{"formula": "Mo", "sg": "Fm-3m", "xc": "DFT-LDA", "remark": "doubtful: the cell is unstable against strain in DFT", "elastic modulus C11 [GPa]": 139.7, "elastic modulus C12 [GPa]": 335.9, "elastic modulus C44 [GPa]": 4.12}
{"formula": "Ga3P2As", "sg": "Imm2", "xc": "PET-OMat-S+D3(BJ) (machine-learned potential)", "VRH shear modulus G [GPa]": 46.37, "Young's modulus E in the Hill approximation [GPa]": 115.5, "Hill-averaged Poisson ratio": 0.246, "empirical-model Hv [GPa]": 7.002, "polycrystalline longitudinal sound velocity [km s⁻¹]": 5.499, "transverse elastic wave velocity in the polycrystal [km s⁻¹]": 3.192}
{"formula": "Ti2WAl5", "sg": "Pmm2", "xc": "r²SCAN", "density of electronic states g(E) within roughly 0.2 eV on either side of the Fermi level [states/eV per atom]": 0.525}
{"formula": "Mn6InGaC2", "sg": "P4/mmm", "xc": "r²SCAN", "computed E_gap [eV]": 0.00}